Calculated properties

With PBEsol ΔSCF on HSE06 geometries, we obtain for a Si atom (bonded to 2 O at 1.66 Å, 1 C at 1.89 Å and 1 Si at 2.50 Å; 1.4 Å from the defect's centre; 1.2 Å into the amorphous SiO2 from the interface at the C face (000-1) of 4H-SiC) at an O vacancy (charge 0; 1.7 Å into the amorphous SiO2 from the interface at the C face (000-1) of 4H-SiC) in a stack of model 3 of a 4H-SiC slab with SiO2-covered polar surfaces (remark: atoms' shifts narrowly missed their lab check; one small model of the interface; the frozen core made Si's shifts 12% too large in test molecules) a Si 2p chemical shift relative to the same atom in the absence of the defect of -0.59 eV, an initial-state part of the defect-induced Si 2p BE shift (same atom, with vs. without the defect) of -0.05 eV and a final-state component of the Si 2p CLS vs. the same atom in the defect-free cell of -0.54 eV.